Computed values

HSE06 at r2SCAN's lattice predicts that a carbon antisite on the silicon site next to boron at the silicon position in 4H-SiC (4H polytype, +1 charge state, C1 symmetry) (remark: the structure may be metastable in r2SCAN; the structure changed as it relaxed; further local modes may be missing) has a smallest bond length r(C–C) in the defect center of 1.479 Å and an average distance between the defect B atom and 3 neighboring C atoms of 1.630 Å.